BaInSnH (P3m1) by PET-OMat-S (machine-learned potential) -> Hill-averaged shear modulus G_H 22.89 GPa, Young's modulus E in the Hill approximation 55.34 GPa, C11 79.03 GPa, C12 14.52 GPa, C13 19.79 GPa, C33 35.66 GPa
monoclinic Sr2Ag2ZrS5 (C2/m, no. 12) by SevenNet-0+D3(BJ) (machine-learned potential) -> Hill-averaged shear modulus G_H 23.66 GPa, Young's modulus E in the Hill approximation 63.24 GPa, Voigt-Reuss-Hill Poisson ratio ν_VRH 0.337, polycrystalline longitudinal elastic wave velocity v_l 4.435 km s⁻¹, transverse acoustic velocity v_T in polycrystalline form 2.201 km s⁻¹, Debye temperature (elastic) 263.1 K
monoclinic CdHg6SeTe2S4 (Cm, no. 8) by Stillinger-Weber (force field) -> Hill-averaged shear modulus G_H 20.68 GPa, Young's modulus E in the Hill approximation 55.25 GPa, frequency of the highest optical mode at Γ in the computed cell 343.1 1/cm, energy relative to the composition-weighted average of CdHg6SeTe6 and CdHg6SeS6 in their Imm2 forms 11.31 meV atom⁻¹, Voigt-Reuss-Hill Poisson ratio ν_VRH 0.336, polycrystalline longitudinal elastic wave velocity v_l 3.313 km s⁻¹
monoclinic Ti6V2CN3 (Cm, no. 8) by MACE-MPA-0 (machine-learned potential) -> Hill-averaged shear modulus G_H 94.94 GPa, Young's modulus E in the Hill approximation 242.1 GPa, Voigt-Reuss-Hill Poisson ratio ν_VRH 0.275